DFT (PBEsol) predicts that SrTiO3 [R-3] has an E_f of -3.14 eV atom⁻¹. In experiments on SrTiO3 (cubic, Pm-3m), the formation enthalpy is -1684 kJ/mol. rev-vdW-DF2 gives CuRh2Al4 [Cmmm, orthorhombic] an E_f of -0.68 eV atom⁻¹. DFT-LDA predicts that ZrAgIn2 [P4/mmm] has an E_f of -0.33 eV atom⁻¹. DFT (PBEsol) predicts that Y2PtAg [Amm2, orthorhombic] has an E_f of -0.78 eV atom⁻¹. SG4 gives Ag2CdPbTe4 [I-42m, tetragonal] an E_f of -0.06 eV atom⁻¹. r2SCAN meta-GGA gives ZnSc2ZrN4 [I-4] an E_f of -1.44 eV atom⁻¹. DFT (PBEsol) gives GaSc3InN5 [Imm2, orthorhombic] an E_f of -1.19 eV atom⁻¹. HSE06 hybrid DFT gives Rh5Cu [P4/mmm, tetragonal] (remark: doubtful: it includes the strain energy of another functional's geometry) an E_f of 0.04 eV atom⁻¹. r2SCAN-L gives NbW3Ru2C3 [P3m1] (remark: doubtful: it includes the strain energy of another functional's geometry) an E_f of 0.10 eV atom⁻¹. DFT (PBEsol) gives Sc2Si3 [Fdd2, orthorhombic] an E_f of -0.71 eV atom⁻¹. MS-B86bl gives ZrAu [P4/nmm, tetragonal] an E_f of -0.64 eV atom⁻¹. HSE06 hybrid DFT predicts that CdSrMgMoO6 [F-43m, cubic] has an E_f of -2.10 eV atom⁻¹. DFT-LDA predicts that Mn2RuC6As6 [P-31m] (remark: doubtful: it includes the strain energy of another functional's geometry) has an E_f of 1.57 eV atom⁻¹. DFT (PBEsol) gives La2ZrTiGe2 [Immm, orthorhombic] an E_f of -0.66 eV atom⁻¹. rVV10 predicts that InGaS3 [Cmc21] has an E_f of -0.73 eV atom⁻¹. r2SCAN+rVV10 predicts that Ba2SrTl3S3Cl3 [Cm, monoclinic] has an E_f of -1.86 eV atom⁻¹. HSE06 hybrid DFT gives LuNiAs [P6_3/mmc, hexagonal] an E_f of -1.16 eV atom⁻¹. DFT-LDA predicts that Ga2B2AsSb3 [R3m, rhombohedral] (remark: doubtful: it includes the strain energy of another functional's geometry) has an E_f of 0.20 eV atom⁻¹. r2SCAN+rVV10 predicts that ordered In0.5Ga0.5Se [Cm, monoclinic] has an E_f of -0.60 eV atom⁻¹. r2SCAN+D3(BJ)-ATM predicts that LaAuPdGe2 [I-4m2, tetragonal] has an E_f of -0.79 eV atom⁻¹. DFT-LDA predicts that MgCdZn2Te4 [I-4] has an E_f of -0.50 eV atom⁻¹. r2SCAN meta-GGA gives Al7P2As3Bi2 [R3m] an E_f of -0.40 eV atom⁻¹. r2SCAN meta-GGA predicts that MgHf2Ti [P4/mmm] has an E_f of 0.05 eV atom⁻¹. MACE-MPA-0 (machine-learned potential) gives Ge3Pb11 [R3m, rhombohedral] an E_f of 0.29 eV atom⁻¹. mBEEF predicts that AuIn4AlTe8 [P-42m, tetragonal] (remark: doubtful: it includes the strain energy of another functional's geometry) has an E_f of -0.41 eV atom⁻¹. DFT-LDA gives In4AlSb3P2 [Cm] an E_f of -0.14 eV atom⁻¹. DFT-LDA predicts that GeZr4S3Se7 [P3m1] (remark: doubtful: it includes the strain energy of another functional's geometry) has an E_f of -1.19 eV atom⁻¹. r2SCAN meta-GGA predicts that Ta2NbTi3C3 [P3m1, trigonal] has an E_f of -0.70 eV atom⁻¹. DFT (PBEsol) predicts that V2Ir3Ga [P4/mmm, tetragonal] has an E_f of -0.49 eV atom⁻¹. r2SCAN+SOC predicts that ordered InP0.2Sb0.8 [R3m, rhombohedral] has an E_f of -0.23 eV atom⁻¹. rev-vdW-DF2 gives CaSb2S4 [R-3m, rhombohedral] an E_f of -0.89 eV atom⁻¹. DFT-LDA predicts that MoTi4C5 [I4/m, tetragonal] (remark: doubtful: it includes the strain energy of another functional's geometry) has an E_f of -0.79 eV atom⁻¹.